When SiH$_{4}$* → SiH$_{3}$* + H* on Co/Si-terminated CoSi(100) with 3.2 Me-amd per nm² (1.56 nm² cell, Me-amd: N,N'-dimethylacetamidinate) is calculated with harmonic transition-state theory on optB88-vdW//rev-vdW-DF2 (remark: the same calculation in rev-vdW-DF2 missed its lab check on clean surfaces' barriers; the layer rearranges into a lower form than its reference; the layer has a lower arrangement that the search missed), the log10 of the backward rate constant in site⁻¹ s⁻¹ at 300 °C and unit coverages is 7.2.
We ran harmonic transition-state theory on rev-vdW-DF2 on the reaction N2* → 2 N* on Ir(111) precovered with 7.8 NH per nm² (1.03 nm² cell) (remark: this method missed its lab check on clean surfaces' barriers; the layer has a lower arrangement that the search missed; the layer rearranges into a higher form than its reference, and a lower one may exist) and found that its log10 of the backward rate constant in site⁻¹ s⁻¹ at 300 °C and unit coverages is -2.7 and its log₁₀ of the reaction probability per gas-surface collision at 300 °C, without blocking by the layer is -30.4.